DFT results

crystal, symmetry, case, functional, remark, heat of formation [eV atom⁻¹], expt.
ZnPS3, C2/m, -, PBE+D3(BJ), -, -0.51, -
ScCl3, R-3, "sheet, 1 layer", LDA, -, -2.38, -
BeSiP2, R3m, -, PBE, doubtful: it includes the strain energy of another functional's geometry, -0.28, -
rutile TiO2, P42/mnm, -, rVV10, doubtful: it includes the strain energy of another functional's geometry, -3.23, formation enthalpy -930 kJ/mol (rutile)
Cs3Rb3Cl3IBr2, Cmm2, -, PET-OMAD-S (machine-learned potential), -, -1.85, -
ordered LiTa0.5Nb0.5O3, R-3, -, MACE-MPA-0 (machine-learned potential), -, -2.74, -
Ni2CoB3, C2/m, -, PBEsol, doubtful: it includes the strain energy of another functional's geometry, -0.35, -
cubic spinel Rh2CuO4, -, -, PBEsol, -, -0.72, -